Computed values

Task: estimate the r²SCAN result for an In atom (bonded to 6 O; to 5 O without the defect; 3.25 Å from the defect) at interstitial H (charge -1; as a hydroxyl; nearest metals Ga at 2.6 Å, Ga at 2.7 Å, Zn at 2.8 Å, In at 2.9 Å and In at 3.0 Å) in InGaZnO4 (amorphous, low density, 5.53 g/cm³) (remark: not checked against measurements; a learned potential made the glass; metals trap two of the electrons, and in HSE06 such forms are almost never as stable as charge +1; includes a lasting rearrangement of the glass; without the cell's charged background, about 0.2 eV higher per unit of positive charge; with the core hole its sign may differ).
Answer: In 1s binding energy shift without final-state effects, relative to the In average in the defect-free film -0.06 eV and In 1s binding energy shift without final-state effects, relative to the same atom in the absence of the defect -0.12 eV

Task: estimate the r²SCAN result for an In atom (neighbours O at 2.10, 2.11, 2.20 and 2.21 Å; H at 1.82 Å; nearest metal In at 3.24 Å; 1.82 Å from the defect) at an O vacancy holding one H (charge +1; as H on metal; the missing O was bonded to 1 In and 3 Zn; nearest metals Zn at 2.0 Å, Zn at 2.1 Å, Zn at 2.4 Å, In at 2.5 Å and In at 3.0 Å) in In-Ga-Zn oxide (amorphous, 3:1:1 metal atomic ratio) (remark: not checked against measurements; a learned potential made the glass; without the cell's charged background, about 0.2 eV higher per unit of positive charge; with the core hole its sign may differ).
Answer: In 1s binding energy shift without final-state effects, relative to the In average in the defect-free film 0.44 eV and In 1s binding energy shift without final-state effects, relative to the same atom in the absence of the defect 0.35 eV

Q: What does r²SCAN give for an In atom (neighbours O at 2.09, 2.16, 2.17, 2.24 and 2.33 Å; H at 1.88 Å; nearest metal Ga at 3.07 Å; 1.88 Å from the defect) at interstitial H (charge -1; as H on metal; nearest metals In at 1.9 Å, In at 1.9 Å, In at 2.9 Å, Zn at 3.3 Å and Ga at 3.4 Å) in In-Ga-Zn oxide (amorphous, 2:1:1 metal atomic ratio) (remark: not checked against measurements; a learned potential made the glass; usually not the lowest form at this charge; without the cell's charged background, about 0.2 eV higher per unit of positive charge; with the core hole its sign may differ)?
A: The In 1s binding energy shift without final-state effects, relative to the In average in the defect-free film is -0.08 eV and the In 1s binding energy shift without final-state effects, relative to the same atom in the absence of the defect is -0.04 eV.

Q: What does r²SCAN give for an In atom (bonded to 4 O and 1 H; to 5 O without the defect; 1.95 Å from the defect) at an O vacancy holding two H (charge 0; as two H on metals; the missing O was bonded to 3 In; nearest metals In at 1.7 Å, In at 2.3 Å, In at 2.3 Å, In at 3.1 Å and In at 3.6 Å) in In-Ga-Zn oxide (amorphous, 10:1:1 metal atomic ratio) (remark: not checked against measurements; a learned potential made the glass; with the core hole its sign may differ)?
A: The In 1s binding energy shift without final-state effects, relative to the In average in the defect-free film is 0.24 eV and the In 1s binding energy shift without final-state effects, relative to the same atom in the absence of the defect is 0.41 eV.